Computed values

GeSiSn [Imma, #74], (010) surface, 4.2 Å layer with hydrogen surface passivation by PBEsol → EA 3.58 eV
Se$_{2}$SnZn [P6$_{3}$mc, #186], 2D slab, 2 monolayers by LDA (remark: doubtful) → EA 5.69 eV